Simulation summary

Ni6InSnBiSb (Pmm2) was studied in SevenNet-l3i5 (machine-learned potential), where its Γ-point frequency of the computational cell's topmost phonon branch equals 281.1 cm^-1 and its ΔE_mix vs. Pmm2 Ni6In2BiSb and Pmm2 Ni6Sn2BiSb equals 0.175 meV atom⁻¹.

Within GGA-PBEsol, Ta2VC3 (Immm) is found to have a formation energy of -0.59 eV/atom.

Within GGA-PBE, Ga2Al3As4Sb(11-20) surface (R3m) (4.1 Å thin film) is found to have a ⟨dNN⟩ of 2.453 Å, a slab thickness d between the centres of the outermost atoms of 3.032 Å and a shortest nearest-neighbor distance of 2.420 Å.

3R-moly disulfide was studied in rev-vdW-DF2, where its calculated minimum direct band gap equals 1.731 eV.

In2GaP3(11-20) surface (P3m1) (4.1 Å thin film) was studied in HSE06@PBE, where its valence band maximum below the vacuum level equals 5.87 eV.

Substitutional Ga on the Si site (Ga_Si) (site 4 of 6) in GeSi11 (P1) (1 out of 33) was studied in AM05 (remark: doubtful: it includes the strain energy of another functional's geometry), where its substitution energy E_sub equals 0.64 eV.

Si2CGe (R3m) was studied in optB86b-vdW, where its density of states N(E) averaged over approximately EF ± 0.2 eV equals 0.225 states/eV per atom and its mean magnitude of the group velocity on the Fermi surface equals 7.713 10⁵ m/s.

The (100) surface of BiCuSeO (P4/nmm) (3.9 Å film) was studied in HSE, where its valence band maximum below the vacuum level equals 4.34 eV.